At the RPBE//rev-vdW-DF2 level, the reaction Ir(C2H4)2(Cp)* + O* → Ir(C2H4)2* + cyclo[CH(O)CHCHCHCH]* on Ir(100) (remark: the path may rise further; a lower minimum lies just before the saddle; only an estimate, as no saddle converged) shows a transition-state energy relative to the separately adsorbed reactants of 0.31 eV.